DFT results

Q: What does DFT-r2SCAN give for AuPt3Si4Sr2 (P-4m2)?
A: The ε2 at 3 eV excluding the intraband (Drude) term is 7.4 and the ε2 at 5 eV excluding the intraband (Drude) term is 6.3.